Computed values

Crystal & Symmetry & Method & Formation energy per atom [eV per atom] \\
\hline
V4WC4N & R-3m & HSE06 hybrid DFT & -0.5 \\
Sc3O & P63/mcm & SevenNet-0 (machine-learned potential) & -1.5 \\